DFT results

Formula	Symmetry	System	Theory	Remark	Result
dissociation of gas-phase POCl⁺ into PCl⁺ and O	-	-	ωB97M-V//ωB97X-D3(BJ)	not checked against measurements	D(0 K) 4.62 eV
the reaction cyclo[C(CH2CH3)CH2CH2CH2CH2]* → cyclo[C(CH2CH3)CH2CH2CH2CH]* + H* on Rh(111)	-	-	r2SCAN+rVV10//rev-vdW-DF2	the same calculation in rev-vdW-DF2 missed its lab check; the slab's lower magnetic state isn't used	intrinsic activation energy of the surface step, from the adsorbed reactant 0.19 eV
am-SiO<sub>2</sub> with a surface OH concentration of 4.1 per nm²	-	C atom (in a molecule with no bond to the surface; bonded to 3 H and O; one of 3 alike) of intact adsorbed Si(nPr)(OMe)3, at a coverage of 0.69/nm²	PBEsol ΔSCF on r2SCAN+rVV10 geometries	not checked against measurements; one small patch, and a learned potential made the glass; the surface is metastable, as it has a lower form	core-level C 1s binding-energy shift (relative to C bonded to 3 H and O in gaseous Si(nPr)(OMe)3) -0.20 eV
SiMe3(OMe) adsorbed on bare Cu2O(111)	-	adsorbed as the whole molecule, 0.81 per square nanometre	ωB97M-V//r2SCAN+rVV10	not checked against measurements	adsorption energy E<sub>ads</sub> (negative = exothermic) -1.38 eV
H interstitial near the Al<sub>2</sub>O<sub>3</sub>/Al<sub>0.25</sub>Ga<sub>0.75</sub>N(0001) interface	-	5.0 Å into the amorphous Al2O3 from interface 1, the Ga face, (0001), of Al0.25Ga0.75N against Al2O3, bonded to 1 O at charge +1, bonded to 2 Al at charge -1, Fermi level at the VBM of Al0.25Ga0.75N, against H2 molecules	HSE	one site in one model; its depth differs with its charge; not checked against measurements	defect formation energy in charge state -1 3.71 eV
(0001) surface of β-Si<sub>3</sub>N<sub>4</sub> covered by 6.0 NH<sub>2</sub> and 6.0 NH per nm²	-	reaction N-H* + SiH4 → N-SiH3* + H2 (first ligand exchange), surface supercell of 1.50 nm²	rev-vdW-DF2//r2SCAN+rVV10	not checked against measurements	E<sub>ads</sub> of the unreacted molecule (negative = bound) -0.18 eV; energy change on going from the separated reactants to the separated products -0.55 eV; E(adsorbed products) − E(separated reactants), before desorption -0.61 eV; ΔE<sub>des</sub> of the gaseous product 0.06 eV
the reaction CH3NH2* → CH3NH* + H* on Al/Sc-terminated Al3Sc(111)	-	-	harmonic transition-state theory on optB88-vdW//rev-vdW-DF2	the same calculation in rev-vdW-DF2 missed its lab check on barriers	log₁₀ of the forward rate constant k<sub>f</sub> (s⁻¹) at 200 °C 3.1; log₁₀ of the forward rate constant k<sub>f</sub> (s⁻¹) at 300 °C 4.9; log₁₀ of the forward rate constant k<sub>f</sub> (s⁻¹) at 400 °C 6.2; log10 of the reverse rate constant in s⁻¹ at 300 °C, per site at unit coverages 1.0; log₁₀ of the surface reaction probability per collision from the gas phase at 300 °C -1.5
the gas-phase dissociative ionization e⁻ + ReS2 → ReS + S⁺ + 2 e⁻	-	-	r2SCAN-D4//ωB97X-D3(BJ)	not checked against measurements; a ground state's spin is unsure	0 K thermochemical threshold energy 15.66 eV
a single Au adatom on bare AlN(10-10)	-	-	r2SCAN+rVV10	this method missed its lab check on metal adatoms	atomic adsorption energy with respect to the isolated atom (negative means binding) -2.431 eV
the aqueous cleavage of the Zr-O bond of ZrF3-OZr(OH)3 (a cluster model of ZrO2) by HF with H3O⁺	-	3 further explicit waters, etchant at 1 mol/L, its parts already together, an alternative to the lowest path found, a path on which the metal first binds the new group	LC-ωPBE-D3(BJ)/SMD//B3LYP-D4	this method missed its lab check; the metal has fewer neighbors than in many solids, so may react far more easily than its film; the metal may hold too few waters; ωB97M-V's barriers on metals are below measured ones; forms with a further bridge, which can be much lower, were left out	Gibbs energy of activation at 25 °C taken as the largest increase from the reactants or any preceding minimum 58.0 kJ mol⁻¹
α-W	-	Ta<sub>W</sub> center	GGA-PBEsol	this method missed its lab check	isotropic elastic dipole (positive for lattice expansion) 3.1 eV
Mo_2 cluster on the clean Ti-terminated TiN(111) surface	-	lowest-energy geometry found, no chemical reaction with the support	r2SCAN+rVV10	this method missed its lab check; the program warned about an electronic state; the slab's magnetism may be an artefact	energy released per atom when isolated adatoms aggregate into the cluster (positive if exothermic) 0.72 eV; ΔE for detaching one adatom to infinite separation on the surface 1.44 eV; ΔE per atom relative to bulk metal 1.29 eV; binding energy per atom relative to free atoms (positive = bound) 4.69 eV
amorphous silicon nitride with 20 at.% incorporated H (SiN:H, simulated as Si<sub>44</sub>N<sub>62</sub>H<sub>26</sub>)	-	reaction Si-N + H2O → Si-OH + H-N of one molecule with one Si-N bond, at one 1.79 Å bond picked for a low transition state and for a low product, with the attacked Si bonded to 1 H and 3 N, and the leaving N to 1 H and 2 Si at angles of 109° and 136° to the bond	r2SCAN+rVV10	this method missed its lab check on reaction energies; the glass is a bond-switching model; includes a lasting rearrangement of the glass	Δ<sub>r</sub>E relative to the infinitely separated molecule and glass, negative if exoergic -1.56 eV
gas-phase dissociative electron attachment e⁻ + CH2SiMe3 → CH3Si(CH)(CH3)2 + H⁻	-	parent molecule: trimethylsilylmethyl radical	CCSD(T)//ωB97X-D3(BJ)	not checked against measurements	0 K thermochemical threshold energy 3.64 eV
perovskite BaTiO3 with 5 Hf for Ti in 8 formula units	-	one quasi-random cell, stress-free, space group Amm2, pseudocubic axes a ≤ b ≤ c	PBEsol on r2SCAN+rVV10 geometries	not checked against measurements	mean Hf Born charge Z* parallel to a 6.31 e; mean Born charge of hafnium in the b direction 6.03 e; mean hafnium Born dynamical charge along c 6.03 e; mean O Born charge Z* parallel to a -2.98 e; mean Born charge of oxygen in the b direction -2.87 e; mean oxygen Born dynamical charge along c -2.87 e
Si(110) slab with H atoms on the remaining surface sites	-	band of the rock of SiH3 bonded to Si (2 modes per cell) at the reacting site before the step SiH3* → SiH* + H2(g) (at two bonded surface atoms (Si-SiH3 and Si-H)), simulation cell of 1.3 nm²	rev-vdW-DF2	not checked against measurements	I<sub>IR</sub> per cell (E ⊥ surface) 1.7 km/mol
bare m-HfO<sub>2</sub>(-111) surface	-	reaction Hf* + CH3COOH(g) → Hf(CH3COO)* + H* (on O) at a top Hf atom (originally bonded to 6 O), cell area 1.31 nm²	rev-vdW-DF2//r2SCAN+rVV10	not checked against measurements	reaction energy of the ligand's uptake -2.60 eV
amorphous InGaZnO4 of low density (5.53 g/cm³)	-	O atom (bonded to 1 In and 2 Ga; 2.97 Å from the defect) at an O vacancy (charge +2; the missing O was bonded to 1 In and 2 Ga; nearest metals In at 2.3 Å, Ga at 2.5 Å, Zn at 2.9 Å, Ga at 3.1 Å and Ga at 3.5 Å)	r²SCAN	not checked against measurements; a learned potential made the glass; without the cell's charged background, about 0.2 eV higher per unit of positive charge; with the core hole its sign may differ	initial-state chemical shift of the O 1s binding energy from its mean in the defect-free film 0.13 eV; initial-state O 1s core-level binding energy shift relative to the same atom in the defect-free structure 0.06 eV
gaseous C6F5	-	name: pentafluorophenyl radical	PBE0-D3(BJ)//ωB97X-D3(BJ)	a ground state's spin is unsure	adiabatic ionization energy 9.52 eV
4H-SiC	P6<sub>3</sub>mc	Ta<sub>Si</sub> center, Si(k) site, total magnetization 1 μ_B (q = 0) and 2 μ_B (q = -1)	HISS	such barriers missed their lab check, and real ones can be far lower	classical barrier for electron capture at charge state 0 (configuration-coordinate diagram) 0.03 eV; ΔE<sub>b</sub> for e⁻ capture (Marcus), initial charge state 0 0.03 eV
Mo(110)-(2×1)-O (θ = 1/2, 3-fold hollow sites)	-	Si atom (bonded to O and 3 C) of intact adsorbed SiMe3(OMe), at a coverage of 0.89/nm²	r2SCAN ΔSCF on r2SCAN+rVV10 geometries	not checked against measurements; at best metastable, as a reacted form is lower	initial-state part of the Si 2p3/2 shift (relative to Si bonded to O and 3 C in gaseous SiMe3(OMe), after adding the adsorbate-free surface's work function) 1.73 eV
an N dangling bond (backed by three Ga) near the interface of Si3N4 on the polar faces of GaN	-	0.8 Å into the GaN from interface 2, the N face, (000-1), of GaN against Si3N4, total charge 0, reaction: N-H + H′2 → N-H′ + HH′	RPBE	one path at one site in one model; more than one step, with one saddle converged; not checked against measurements	relative energy of the transition structure (zero: neutral passivated defect alone + gaseous H<sub>2</sub>) 1.99 eV
β-ZrF<sub>4</sub>(100) bearing one additional ZrF<sub>4</sub> unit	-	reaction Zr(TMEDA)* + 4 F* → ZrF4(TMEDA)(g) (TMEDA = tetramethylethylenediamine) at the added Zr atom (originally bonded to 6 F), cell area 1.54 nm²	rev-vdW-DF2//r2SCAN+rVV10	not checked against measurements	desorption energy (E<sub>des</sub>) of the etch product 1.95 eV
gaseous Mo(O)H2	-	name: dihydridooxomolybdenum	r2SCAN-D4//ωB97X-D3(BJ)	the singlet is spin-contaminated, so the true gap is probably about twice this	singlet–triplet electronic energy gap (E<sub>S</sub> − E<sub>T</sub>) 0.23 eV
gaseous Al(dmap)(CH3)2	-	dmap: 1-dimethylamino-2-propoxide	PBE0-D3(BJ)	-	aluminum-carbon bond length (central atom to ligand atom) 1.971 Å; aluminum-nitrogen bond length (central atom to ligand atom) 2.073 Å; aluminum-oxygen bond length (central atom to ligand atom) 1.758 Å; Knizia IAO charge on the central Al atom 1.17 e; q(Al) from Bader analysis, central atom 2.40 e
ligand redistribution SiH(CH<sub>3</sub>)<sub>3</sub>(g) + Al(CH<sub>3</sub>)<sub>3</sub>(g) → Si(CH<sub>3</sub>)<sub>4</sub>(g) + AlH(CH<sub>3</sub>)<sub>2</sub>(g)	-	-	transition-state theory with Eckart tunneling on r2SCAN-D4//ωB97X-D3(BJ)	not checked against measurements	common logarithm of the high-pressure limiting rate coefficient in cm³ molecule⁻¹ s⁻¹ at 100 °C -27.1; common logarithm of the high-pressure limiting rate coefficient in cm³ molecule⁻¹ s⁻¹ at 200 °C -24.6; common logarithm of the high-pressure limiting rate coefficient in cm³ molecule⁻¹ s⁻¹ at 300 °C -22.9; common logarithm of the high-pressure limiting rate coefficient in cm³ molecule⁻¹ s⁻¹ at 400 °C -21.7
transition state of the gas-phase reaction HN(CH3)2 + Si(OH)(OSiH3)3 → H2O + Si(OSiH3)3(N(CH3)2)	-	singlet path, step 2 of 2; second reactant: a molecular model of a lone silanol; surface modeled: silica	ωB97X-D3(BJ)	-	imaginary frequency magnitude 384 cm^-1; Hirshfeld partial charge summed over the first reactant's atoms 0.32 e
C	Fd-3m	Al_C at the (111) intrinsic stacking fault, charge state -1	PBEsol on rescaled r2SCAN geometries (VASP)	not checked against measurements	segregation energy at the site closest to the fault plane (negative = bound) -0.595 eV
second transition state in the aqueous cleavage of the Si-H bond of Si(OH)3-H by HF	-	3 further explicit waters, etchant at 1 mol/L, associative path; at this point: Si-H breaks and H transfer	ωB97M-V/SMD//B3LYP-D4	-	Si-H Wiberg bond order (bond to the leaving group) 0.35; IAO net charge q(Si) of the central atom 1.85 e; IAO charge on the leaving H -0.28 e
the aqueous cleavage of the Si-O bond of Si(CH=CH2)(OH)2-OSiH3 (a cluster model of a low-k film or a silane's monolayer) by HF with H3O⁺	-	3 further explicit waters, etchant at 1 mol/L, its parts already together, an alternative to the lowest path found, associative path	r2SCAN-D4/SMD//B3LYP-D4	this method missed its lab check	Gibbs energy of activation at 25 °C taken as the largest increase from the reactants or any preceding minimum 62.3 kJ mol⁻¹
amorphous oxide with a metal composition of In:Ga:Zn = 1:1:4	-	O atom (neighbours Zn at 1.96 Å (which has 4 O), Zn at 1.97 Å (4 O), Zn at 2.01 Å (4 O), In at 2.22 Å (6 O)), pristine structure from quench run 1	HSE06 ΔSCF on r2SCAN geometries	not checked against measurements; a learned potential made the glass	E<sub>B</sub>(O 1s) − ⟨E<sub>B</sub>(O 1s, defect-free film)⟩ -0.31 eV
bulk diffusion of Ta in fcc Cu	-	-	RPBE	the same calculation in r2SCAN missed its lab check	activation energy for diffusion (including any defect formation energy) 1.76 eV